First-principles data

| Formula | Space group | System | Method | Remark | E_bind (> 0 attractive, < 0 repulsive) [eV] |
|---|---|---|---|---|---|
| Cu | Fm-3m | B-N pair (interstitial B and interstitial N), 108-site supercell, 2.87 Å apart, sharing 2 host neighbours, B beside 6 Cu, N beside 6 Cu | r2SCAN meta-GGA | not checked against measurements; the lone B has another site of nearly the same energy | -0.238 |